monoclinic Li2InAlSe2S2 in No. 5 | MACE-MPA-0 (machine-learned potential) | formation energy from the elements: -1.05 eV atom⁻¹
monoclinic PbZn4Te2Se3 in No. 8 | rev-vdW-DF2 (remark: doubtful: it includes the strain energy of another functional's geometry) | formation energy from the elements: -0.47 eV atom⁻¹